First-principles data

monoclinic HfO₂, nickel incorporated on the hafnium sublattice (NiHf), net spin 1 μB at charge -1 and 2 μB at charge -2; HISS (remark: the spin is unsure; the host also self-traps holes; such values missed their lab check); vertical emission energy for recombination of a valence band hole with the defect in charge state -2 0.55 eV; vertical photoionisation energy for hole release from charge state -1 3.12 eV
perovskite-type LaGaO₃, stress-free, space group Pnma, pseudocubic axes a ≤ b ≤ c; PBEsol; lattice parameter a 3.887 Å; cell length b 3.891 Å; c lattice parameter 3.891 Å; V/f.u. 58.83 Å^3
silicon atom adsorbed on the (0001) surface of ruthenium, 1.7 Si atoms/nm², most stable site; RPBE on rescaled rev-vdW-DF2 geometries (remark: the same calculation in rev-vdW-DF2 missed its lab check on pure metals); adsorption energy (Si taken from solid Si, negative if exothermic) -0.88 eV
gas-phase dissociative ionization e⁻ + IrMeCl2 → IrCl2⁺ + CH3 + 2 e⁻; B2GP-PLYP-D3(BJ)//ωB97X-D3(BJ) (remark: not checked against measurements); thermochemical onset at 0 K 12.27 eV
aluminum–cerium co-doped tetragonal Hf₀.₅Zr₀.₅O₂ (P42/nmc), on 12.5% and 6.25% of cation sites respectively, with 3.12% of O sites vacant as compensation, stress-free, one quasi-random Hf13Zr13Al4Ce2O62 cell; LDA (remark: not checked against measurements; the tetragonal cell is distorted, and is tetragonal only on average); average high-frequency dielectric constant ε∞ 5.22
monoclinic ordered In₀.₁₂₅Al₀.₈₇₅N (Cm, No. 8), cadmium incorporated on the indium sublattice (CdIn), an ordered alloy; HSE06 (remark: a lower state may be missing; the host's gap may be too narrow; not checked against measurements); transition level ε(0/+) measured from the VBM 0.48 eV; transition level ε(0/+) measured down from the CBM 4.07 eV; transition level ε(-/0) measured from the VBM 0.99 eV; transition level ε(-/0) measured down from the CBM 3.56 eV
hexagonal TaN (P6̄2m, No. 189), fluorine hopping between interstitial positions, on the way F takes a site of N and pushes that atom out; RPBE on rescaled r2SCAN geometries (remark: not checked against measurements; a lower path may have been missed); classical energy barrier to three-dimensional migration (no ZPE) 4.07 eV; migration energy Em for three-dimensional diffusion including r2SCAN ZPE 4.06 eV
As in place of one Si atom in the top plane of the Si-terminated C49-TiSi2(021) surface, axes a < c < b; rev-vdW-DF2 (remark: this method missed its lab check on pure metals; the real surface would probably be partly covered by its own adatoms); substitutional impurity formation energy (μ_As set by gaseous AsH₃ minus 3/2 H₂, μ_Si by bulk solid Si) -1.80 eV; segregation energy E_seg with respect to the same type of site at a depth of 5.4 Å (negative if this site is favoured) -1.24 eV
gas-phase dissociation Al(vinyl)Cl → Al(vinyl) + Cl; CCSD(T)//ωB97X-D3(BJ) (remark: not checked against measurements); BDE(0 K) 3.52 eV
interstitial H in amorphous InGaZnO₄ (cooling rate of 3 × 10¹² K/s), 168-atom sample no. 7; HISS + transition-state theory with r2SCAN prefactors (remark: a learned potential made the glass; the activation energy is too high, to judge by measurements); activation energy of the defect diffusion coefficient, charge +1, 100–400 °C 1.01 eV; base-10 logarithm of the diffusivity prefactor D0 in cm²/s in the +1 charge state, 100–400 °C -1.8
single Cu adatom on bare CoSi2(111), ending in a Si-Co-Si trilayer; transition-state theory on RPBE with r2SCAN+rVV10's prefactor (remark: the same calculation in r2SCAN+rVV10 missed its lab check on barriers); hopping rate per path in the easiest direction at 25 °C 0.0054 s⁻¹; hopping rate per path in the easiest direction at 100 °C 6.5 s⁻¹; hopping rate per path in the easiest direction at 250 °C 21000 s⁻¹; hopping rate per path in the easiest direction at 400 °C 1.9e+06 s⁻¹
rhombohedral YOF, indium incorporated on the yttrium sublattice (InY); DD-RSH-CAM (remark: the host's gap may be too wide); transition level ε(2-/0) measured from the VBM 6.22 eV; transition level ε(2-/0) measured down from the CBM 2.30 eV
elementary step SiCl₃* + * → SiCl₂* + Cl* on Rh(211); harmonic transition-state theory on r2SCAN+rVV10//rev-vdW-DF2 (remark: the same calculation in rev-vdW-DF2 missed its lab check on barriers; no saddle was found on the path; the slab's lower magnetic state isn't used); log10 of the forward rate constant in s⁻¹ at 200 °C 11.5; log10 of the forward rate constant in s⁻¹ at 300 °C 11.8; log10 of the forward rate constant in s⁻¹ at 400 °C 12.1; log10 of the backward rate constant in site⁻¹ s⁻¹ at 300 °C and unit coverages 1.7
low-cristobalite SiO₂(101) (single-silanol coverage: 4.9 nm⁻²), band of the O-H stretch of hydrogen-bonded OH bonded to Si (the higher in wavenumber of 2 such; one mode per cell) at the reacting site after the step Hf-O-H* + SiCl4 → Hf-O-SiCl3* + HCl (earlier: HfCl4 binds at O-H and loses Cl as HCl, then H2O replaces the grafted group's Cl with OH, releasing HCl (three times)), 1.6 nm² cell; r2SCAN+rVV10 (remark: such values missed their lab check in r2SCAN+rVV10; the product may have lower forms; rough for a hydrogen-bonded group); anharmonic vibrational frequency in the Morse approximation 3236 cm-1
SiBr₃CH₃* → SiBr₃* + CH₃* on Si-terminated tetragonal WSi₂(112); r2SCAN+rVV10//rev-vdW-DF2 (remark: the same calculation in rev-vdW-DF2 missed its lab check); activation energy (Ea) relative to the adsorbed reactant state 1.70 eV; saddle-point energy with respect to the gaseous reactant 1.16 eV
gaseous In(iPrCp); ωB97M-V//PBE0-D3(BJ); ground-state spin multiplicity 1